Computed values

crystal & theory & remark & result \\
\hline
Zn0.5Cd0.5Se/Hg0.125Zn0.5625Cd0.1875Mg0.125Se heterojunction, strained to InP (001) & HSE06 + spin-orbit coupling & - & conduction band discontinuity ΔE_c (positive if higher in the second layer) -0.0116 eV; valence band discontinuity ΔE_v (positive if higher in the first layer) -0.0385 eV; calculated E_g(first layer) 1.75 eV; calculated E_g(second layer) 1.70 eV \\
2D heterostructure CaI2/PtSTe & r2SCAN+rVV10 & - & interlayer binding energy 10.1 meV/Å^2; vertical distance between the layers 3.89 Å; potential step due to the interface dipole -0.0887 eV \\
rhombohedral Sr3P2O8 (0001) with a cubic TiW (111) [bcc (111)] overlayer & r2SCAN+rVV10 & - & minimum distance across the interface d_min 2.16 Å; interface dipole potential step ΔV 2.98 eV \\
rhombohedral KPrS2 (10-14)/cubic ZnTe (110) heterojunction, coincidence cell 2 & r2SCAN+rVV10 with HSE06 band edges & 4f levels left out & valence band discontinuity ΔE_v (positive if higher in the film) -1.13 eV; conduction band discontinuity ΔE_c (positive if higher in the film) -0.0889 eV \\